DFT results

Nb replacing Hf neighboring an interstitial F atom (Nb(Hf)–F(i)) in monoclinic hafnium dioxide (P21/c) (charge 0, atom: Nb with 7 O at 1.90 to 2.26 Å, part of the defect) was studied in r²SCAN ΔSCF (remark: such values missed their lab check, which had only other elements), where its Nb 3d BE shift referenced to the niobium-on-hafnium defect with charge +1 equals -0.31 eV, its Nb 3d BE shift due to initial-state effects, relative to the Nb-on-Hf defect at q = +1 equals -0.32 eV and its core-hole screening contribution to the Nb 3d binding-energy shift with respect to substitutional Nb_Hf with charge +1 equals 0.01 eV.
Nb replacing Mo neighboring P replacing S (Nb(Mo)–P(S)) in 2H-molybdenum(IV) sulfide (2H polytype, at the measured lattice, charge 0, atom: Nb with 5 S at 2.44 to 2.45 Å and 1 P at 2.46 Å, part of the defect) was studied in PBEsol ΔSCF on r²SCAN geometries (remark: such values missed their lab check, which had only other elements), where its Nb 3d BE shift referenced to the niobium-on-molybdenum defect with charge -1 equals 0.03 eV.
Within HSE06 ΔSCF on r²SCAN geometries, Nb replacing Zr neighboring Y replacing Zr (Nb(Zr)–Y(Zr)) in monoclinic zirconium oxide (charge 0, atom: Nb with 7 O at 1.89 to 2.27 Å, part of the defect) (remark: such values missed their lab check, which had only other elements) is found to have a Nb 3d BE shift referenced to the niobium-on-zirconium defect with charge +1 of -0.27 eV.